HSE06-D3(BJ)//r²SCAN+rVV10 with a CCSD(T) cluster correction predicts that the etch step (*O)3SiF + HF(g) + iPrOH(g) → (*O)2SiF2 + *OH + CH3(CH(CH3)(OH))(g) (HF breaking the Si-O back bond, with iPrOH as the proton's relay) on amorphous SiO2 with 4.1 OH per nm² (at the Si that starts bonded to F at 1.58, O at 1.60, O at 1.61 and O at 1.63 Å, whose 1.61 Å bond breaks, 1.45 nm² cell) (remark: not checked against measurements; one patch of a glass that a learned potential made; one site of one small amorphous model; the reference surface relaxed to a lower form; the surface is metastable, as it has a lower form) has a total binding energy of the two coadsorbed reactants relative to the free molecules and surface (negative if bound) of -1.17 eV, an overall reaction energy (isolated reactants to isolated products) of -1.33 eV, an energy of reaction from infinitely separated reactants to surface-bound products prior to desorption of -1.97 eV and a desorption energy of the gas-phase product of 0.64 eV.